{"compound": "Al1 Ba1 Cu2", "space_group": "R-3m, #166", "method": "PBEsol", "density of states N(E) averaged over approximately EF ± 0.2 eV [states/eV per atom]": 0.525, "average band velocity magnitude at EF [10⁵ m/s]": 5.622}
{"compound": "Zr2TaSe6", "space_group": "C2/m", "method": "rVV10", "density of states N(E) averaged over approximately EF ± 0.2 eV [states/eV per atom]": 0.360}
{"compound": "Ca1 In2 Ni2 (100) surface", "space_group": "I4/mmm, #139", "system": "8.6 Å film", "method": "HISS", "density of states N(E) averaged over approximately EF ± 0.2 eV [states/eV per atom]": 0.429}
{"compound": "YNb2B6", "system": "(10-10) film, about 14 Å thick ({11-20} on the underlying hexagonal axes), with V for the outermost Nb", "method": "PBEsol", "density of states N(E) averaged over approximately EF ± 0.2 eV [states/eV per atom]": 0.298}